Computed values

Calculations on Fe impurity at the Sigma 11 (113) symmetric tilt boundary about [11̄0] in fcc Cu (substitutional at the most open Cu site, one solute per 0.85 nm²) with r2SCAN (remark: this method missed its lab check) yield an E_seg relative to a substitutional site in bulk Cu (negative if bound) of -0.03 eV.